Computed values

compound, symmetry, system, functional, remark, result
Zr8Co2CuNi, P422, -, PET-OMat-S (machine-learned potential), -, bulk modulus 104 GPa
Sb2Se2Te, R3m, -2% uniaxial strain parallel to [0001], OFR2, -, calculated smallest direct gap 0.390 eV
Ta2VCN2, Ama2, -, r²SCAN, -, electron-phonon coupling constant λ 0.392; electrons' mean free path at 300 K 6.252 nm
CsInBr2, R-3m, "(0001) biaxial strain, ε = +2.25%", LAK, -, volume 44.1 Å³ per atom
Sr2TeBr2, R-3m, +2.25% uniaxial strain parallel to [0001], rVV10, -, "energy relative to the unstrained cell 0.960 meV/atom; uniaxial stress, positive in tension 0.366 GPa"
CsKO2Cl, Cm, at the lattice parameters of CsRbO2Cl, SevenNet-0 (machine-learned potential), without LO-TO splitting, top optical phonon 1096 cm⁻¹
Zn5Ag, P4/mmm, at the lattice parameters of Au5Ag, HSE12s, -, density of states within about 0.2 eV of the Fermi level 0.295 states/eV per atom
Ca2PH, P-3m1, -, HSE, -, volume 24.2 Å³ per atom
Ti2Ag, I4/mmm, -0.5% uniaxial strain parallel to [001], HSE, -, volume 17.1 Å³ per atom
ZrAgCu, P-6m2, -, GGA-PBEsol, -, "density of states within about 0.2 eV of the Fermi level 0.660 states/eV per atom; mean Fermi velocity 4.630 10⁵ m/s; Drude plasma energy (mean over directions) 5.020 eV; Drude plasma energy (in the basal plane) 4.660 eV; Drude plasma energy (along c) 5.673 eV; resistivity times mean free path, ρλ (mean over directions) 10.45 10⁻¹⁶ Ω m²"
Sn3Se2Te, C2/c, -, r²SCAN, -, mean distance from the Sn site to its 6 nearest neighbours 3.072 Å
Zr2CO, R-3m, +1% uniaxial strain parallel to [0001], HISS+SOC, -, "density of states within about 0.2 eV of the Fermi level 0.215 states/eV per atom; mean Fermi velocity 7.652 10⁵ m/s; energy relative to the unstrained cell 1.257 meV/atom; uniaxial stress, positive in tension 3.211 GPa"
In3GaAlP5, R3m, -, r²SCAN+rVV10, -, hole mass (harmonic mean over directions) 0.231 m_e
Ga2S2Te, R3m, -, r²SCAN+rVV10, -, volume 21.4 Å³ per atom
CsMgAs, P4/nmm, -, GGA-PBEsol, doubtful: two programs disagree under PBEsol, lattice thermal conductivity along the c axis at 300 K 0.718 W/(m K)
BaSrHf2O6, R3, at 2.5 GPa, DD-r²SCANH, -, calculated band gap 7.34 eV